formula	symmetry	functional	cell volume per atom [Å³/atom]
Ca2Si5N8	Cc	r2SCAN	12.0